monolayer SiGeTe2 in the SnS structure, Si and Te on top, Ge and Te at the bottom (clamped-lattice coherent switching, path coordinate s taken over all atoms) was studied in r²SCAN+rVV10 (remark: not checked against measurements), where its cation off-centring along the armchair axis at path coordinate s = 0.08 Å equals 0.31 Å, its cation off-centring along the armchair axis at path coordinate s = 0.17 Å equals 0.26 Å, its cation off-centring along the armchair axis at path coordinate s = 0.26 Å equals 0.19 Å, its cation off-centring along the armchair axis at path coordinate s = 0.37 Å equals 0.09 Å and its cation off-centring along the armchair axis at path coordinate s = 0.46 Å equals 0.00 Å.